Computed values

At the B3LYP-D4/C-PCM with no outer waters level, [Pb(CH2N5)2(H2O)3] in water (roughly square pyramidal, singlet, ligand bound by 2 ring N; ligand, in any protonation state: 5-aminotetrazolate) shows a shortest bond length from Pb to the ligand's ring N of 2.456 Å, a longest bond length from Pb to the ligand's ring N of 2.538 Å, a shortest bond length from Pb to water of 2.611 Å and a longest bond length from Pb to water of 2.868 Å.